formula; case; method; E_mix (reference: Hf2Zr2Se3S5 and Hf2Zr2Te5Se3 sheets of the same type) [meV/atom]
Hf2Zr2Te3Se3S2; sheet; SevenNet-l3i5 (machine-learned potential); -6.085